[DFT-PBEsol] 3C-silicon carbide, Au atom occupying a Si lattice site, neutral defect with 3 unpaired electrons (remark: from a small supercell, whose images affect the defect strongly): Au self-force constant (same in all directions) = 13.2 eV/Å²